crystal	symmetry	functional	field gradient Vzz (Cl) [×10²¹ V/m²]	field gradient's asymmetry (Cl)	quadrupole coupling size (Cl) [MHz]	highest NQR line (Cl) [MHz]
RbSrCrCl6	P-31c	r2SCAN+U+rVV10	11.5	0.29	22.8	11.5